trigonal CsKZrF6 (P312) by DFT-PBEsol => cell volume per atom 23.0 Å^3/atom
SnAg4In3 (P-6m2) by DFT-PBEsol => cell volume per atom 20.7 Å^3/atom
monoclinic Ta2V4N3 (C2/m) by r²SCAN+SOC => cell volume per atom 11.4 Å^3/atom
Sc3Ir3Rh3Al2Ga (Imm2) by MACE-MPA-0 (machine-learned potential) => cell volume per atom 15.2 Å^3/atom
tetragonal ordered Ta0.5Nb0.5Mo (P4/mmm) by DFT (LDA) => cell volume per atom 15.9 Å^3/atom
trigonal ZrSiC2 (P3m1), (0001) in-plane biaxial strain of +2.4% by PET-OMAD-S (machine-learned potential) => cell volume per atom 13.5 Å^3/atom
η-Ti3N2 by OFR2 => cell volume per atom 11.0 Å^3/atom
cubic LiZrIrSi (F-43m) by DFT-r2SCAN => cell volume per atom 14.8 Å^3/atom